Computed values

formula	space group	case	theory	remark	result
scandium (Sc)	P63/mmc, #194	slip by 1/3[-12-10] on the (10-10) plane	DFT-r2SCAN	-	Burgers vector magnitude of the slip 3.329 Å
SiH(NMe2)3 adsorbed on dried amorphous SiO2, with strained, exposed Si and 1.4 free OH per nm²	-	molecular adsorption, coverage 0.69 nm⁻²	ωB97M-V//r2SCAN+rVV10	the same calculation in r2SCAN+rVV10 missed its lab check; one small patch, and a learned potential made the glass; the surface is metastable, as it has a lower form; at best metastable, as a reacted form is lower in r2SCAN+rVV10	binding energy to the surface (negative if bound) -1.84 eV
free-standing (101) slab of polar orthorhombic (Pca21) Hf0.5Zr0.5O2 with 8 cation layers	-	1×2 slab, polar along c, layer-by-layer Hf/Zr ordering, each 74 Å² cell carrying 3 added OH⁻ on its positive face and as many H⁺ on its negative face	r2SCAN+rVV10	not checked against measurements	E(parent bulk) − E(monoclinic P21/c bulk) 38.7 meV per cation
amorphous In-Ga-Zn-O (In:Ga:Zn = 5:1:6)	-	O atom (bonded to 2 In and 2 Zn; 3.47 Å from the defect) at interstitial H (charge -1; as H on metal; nearest metals Zn at 1.7 Å, Zn at 1.8 Å, In at 2.6 Å, In at 2.9 Å and Ga at 3.0 Å)	HSE06 on r2SCAN geometries	such values missed their lab check; a learned potential made the glass; usually not the lowest form at this charge	¹⁷O NMR quadrupolar coupling parameter C_Q -1.40 MHz
amorphous form of InGaZnO4	-	O atom (bonded to 1 In and 2 Ga; 3.19 Å from the defect) at interstitial H (charge -1; as H on metal; nearest metals In at 1.8 Å, In at 2.0 Å, Ga at 3.0 Å, Ga at 3.0 Å and In at 3.1 Å)	LAK on r2SCAN geometries	such values missed their lab check; a learned potential made the glass; usually not the lowest form at this charge; includes a lasting rearrangement of the glass	¹⁷O NMR quadrupolar coupling parameter C_Q 4.94 MHz
the gas-phase dissociative electron attachment e⁻ + RuFCl3 → RuCl3 + F⁻	-	-	r2SCAN-D4//ωB97X-D3(BJ)	not checked against measurements; a ground state's spin is unsure	thermochemical threshold at 0 K 0.08 eV
amorphous HfO2 with 6.7 OH per nm²	-	acetic acid adsorbed, 1.19 nm² cell	transition-state theory on ωB97M-V//r2SCAN+rVV10	not checked against measurements; one patch of a glass that a learned potential made	activation energy for molecular desorption from the Arrhenius equation at 250 °C 1.24 eV; lg(k_des/s⁻¹), molecular desorption, T = 150 °C 2.7; lg(k_des/s⁻¹), molecular desorption, T = 250 °C 5.6; lg(k_des/s⁻¹), molecular desorption, T = 350 °C 7.5; lg(k_des/s⁻¹), molecular desorption, T = 450 °C 8.8
gas-phase reaction MoOF4 + Si(OH)2(OSiH3)2 → MoO(OSi(OH)(OSiH3)2)F3 + HF	-	second reactant: a molecular model of a geminal silanol; surface modeled: silica	ωB97X-D3(BJ) (ωB97X-V for some structures)	-	ΔS‡(298 K, 1 bar) relative to separated reactants on the singlet surface -187.0 J/(mol K); ZPE correction to the singlet barrier height measured from the isolated reactants -5.2 kJ mol⁻¹